Computed values

Crystal	Symmetry	System	Functional	Remark	Result
B$_{2}$FeNi	Imma	-	LDA	-	net moment 0.16 μB/atom
SrGaAl2Si	P-3m1	-1% uniaxial strain along [1-100]	r2SCAN	-	lattice constant a 4.142 Å; lattice constant c 15.47 Å; density 3.432 g/cm³; mean distance to the nearest neighbour 2.682 Å; shortest distance from Al to its first shell of neighbours 2.538 Å; longest distance from Al to its first shell of neighbours 2.949 Å
GeSi$_{4}$Sn$_{3}$	Cm	+1.2% biaxial strain in the (001) plane	PBE	-	longest distance from Ge to its first shell of neighbours 2.655 Å; strain normal to the (001) plane -0.985 %
Ba$_{2}$Ca$_{2}$HgO$_{8}$Zn$_{3}$	P4/mmm	-0.8% uniaxial strain along [100]	PBE	-	calculated band gap 0.00 eV
Cr$_{2}$F$_{6}$KTl	Fm$\bar{3}$m	+3% biaxial strain in the (001) plane	MACE-MPA-0 (machine-learned potential)	doubtful: this method may have relaxed the cell to another structure than the given one	volume 15.9 Å³/atom
Pb6C5	C2/m	-	vdW-DF-cx	-	density of states within about 0.4 eV of the Fermi level 0.441 states/eV per atom
FePd$_{4}$	R$\bar{3}$m	on the lattice of FeCu4	PBE+rVV10L	-	net moment 0.69 μB/atom
Se$_{4}$VZr	P4/mmm	-	PET-OMat-S (machine-learned potential)	-	volume 22.1 Å³/atom
Fe$_{2}$MnNi$_{2}$	I4mm	-	PBEsol	doubtful	density 8.929 g/cm³; mean distance to the nearest neighbour 2.441 Å; lattice constant a 2.446 Å; lattice constant c 17.66 Å; mean distance from the Mn site to its 12 nearest neighbours 2.453 Å
GeTi$_{2}$	Fd$\bar{3}$m	-	WC	-	calculated band gap 0.00 eV
AlGa$_{2}$In$_{3}$Se$_{6}$	-	two-dimensional structure, +2.4% biaxial strain in its plane	PET-OMat-S (machine-learned potential)	-	energy relative to the unstrained cell 8.268 meV/atom; mean in-plane stress, positive in tension 1.546 N/m
B$_{3}$In$_{4}$P$_{7}$	R3m	-	PET-MAD-S 1.6 (machine-learned potential)	-	bulk modulus 85 GPa
CoSi$_{3}$Y$_{3}$	C2/m	-	PBE	-	largest spin moment on one atom 0.000 μB
Sn5C3	P-43m	-	LDA	-	density of states within about 0.2 eV of the Fermi level 0.241 states/eV per atom
In3GaN4	Cm	-1.2% biaxial strain in the (001) plane	CHGNet 0.3.0 (machine-learned potential)	-	energy relative to the unstrained cell 1.595 meV/atom; mean in-plane stress, positive in tension -1.432 GPa
W4Se7Te	P3m1	+3% biaxial strain in the (0001) plane, other dimensions held	PBE+D3(BJ)	-	mean electron mass 0.45 m_e